DFT results

Au8In2SnPbSb4 (space group Cmmm), +4.5% shear strain between [100] and [010] by MACE-MPA-0 (machine-learned potential) -> E_strained − E_unstrained 0.312 meV per atom, shear component of the stress tensor 0.093 GPa
Ir2Ni (space group P-3m1), +1.5% biaxial strain in the (11-20) plane, other dimensions held by MACE-MPA-0 (machine-learned potential) -> E_strained − E_unstrained 12.86 meV per atom, avg. in-plane stress (+ = tension) 9.711 GPa
ilmenite-type ZnGeO3 (space group R-3, No. 148), -2.25% (11-20) biaxial strain, out-of-plane dimension fixed by PET-MAD-S 1.6 (machine-learned potential) -> E_strained − E_unstrained 14.35 meV per atom, avg. in-plane stress (+ = tension) -10.94 GPa
monoclinic Sr2Cu2ZrSe5 (space group C2/m, No. 12), uniaxially strained by -1.5% along [010] by SevenNet-l3i5 (machine-learned potential) -> E_strained − E_unstrained 1.373 meV per atom, uniaxial stress (tension positive) -1.222 GPa